formula  symmetry  method  remark  result  experiment
C22H28Ag2N4O10S2  P-1  r2SCAN+rVV10  -  gap slope with pressure -114 meV/GPa; calculated gap slope with log volume 1.73 eV; calculated least direct gap slope with log volume 1.79 eV; hydrostatic bulk modulus 15.3 GPa  -
tetragonal Cu$_{2}$S$_{2}$Sr  I4/mmm  r²SCAN  -  gap slope with pressure -22.7 meV/GPa; calculated gap slope with log volume 1.75 eV; calculated least direct gap slope with log volume 1.41 eV; hydrostatic bulk modulus 77.0 GPa  -
cubic Cs$_{3}$O$_{3}$Sb  P2$_{1}$3  r2SCAN+rVV10  -  gap slope with pressure 66.8 meV/GPa; calculated gap slope with log volume -1.51 eV; calculated least direct gap slope with log volume -1.86 eV; hydrostatic bulk modulus 22.6 GPa  -
C12H10BiCl3N2  P-1  r2SCAN+rVV10  -  gap slope with pressure -137 meV/GPa; calculated gap slope with log volume 1.88 eV; calculated least direct gap slope with log volume 1.80 eV; hydrostatic bulk modulus 13.7 GPa  -
MnSnTeO6  P-31c  r2SCAN+U  -  gap slope with pressure -29.3 meV/GPa; calculated gap slope with log volume 3.36 eV; calculated least direct gap slope with log volume 3.36 eV; log moment slope with log volume 0.05; hydrostatic bulk modulus 115 GPa  -
triclinic C$_{14}$H$_{6}$Ag$_{2}$N$_{2}$NiO$_{10}$  P$\bar{1}$  r2SCAN+rVV10  -  gap slope with pressure -110 meV/GPa; calculated gap slope with log volume 2.94 eV; calculated least direct gap slope with log volume 2.07 eV; log moment slope with log volume 0.02; hydrostatic bulk modulus 26.7 GPa  -
tetragonal La$_{2}$O$_{5}$PtSr  P4/mbm  r²SCAN  -  gap slope with pressure 17.8 meV/GPa; calculated gap slope with log volume -2.12 eV; calculated least direct gap slope with log volume -1.32 eV; hydrostatic bulk modulus 119 GPa  -
Lu3RuO7  Amm2  r²SCAN  -  gap slope with pressure -3.5 meV/GPa; calculated gap slope with log volume 0.49 eV; calculated least direct gap slope with log volume 0.46 eV; log moment slope with log volume 0.03; hydrostatic bulk modulus 141 GPa  -
monoclinic FeGe$_{2}$O$_{7}$Pr  P2$_{1}$/c  r2SCAN+U  4f levels left out; 4f moments left out  gap slope with pressure 3.6 meV/GPa; calculated gap slope with log volume -0.50 eV; calculated least direct gap slope with log volume -0.49 eV; log moment slope with log volume 0.02; hydrostatic bulk modulus 138 GPa  -
BaSr2TeO6  P21/c  r²SCAN  -  gap slope with pressure 68.0 meV/GPa; calculated gap slope with log volume -6.65 eV; calculated least direct gap slope with log volume -7.69 eV; hydrostatic bulk modulus 97.8 GPa  -
orthorhombic lithium sulfate (Li$_{2}$SO$_{4}$)  Cmcm  r²SCAN  -  gap slope with pressure 87.2 meV/GPa; calculated gap slope with log volume -5.39 eV; calculated least direct gap slope with log volume -5.98 eV; hydrostatic bulk modulus 61.8 GPa  Li2SO4 (fcc, Fm-3m): bulk modulus 19.7 GPa (single crystal, 920 K, calculated from measured elastic constants, Brillouin scattering)
triclinic C$_{12}$H$_{8}$MnN$_{2}$Se$_{3}$Sn  P$\bar{1}$  r2SCAN+rVV10  -  gap slope with pressure -92.3 meV/GPa; calculated gap slope with log volume 1.04 eV; calculated least direct gap slope with log volume 0.96 eV; log moment slope with log volume 0.03; hydrostatic bulk modulus 11.3 GPa  -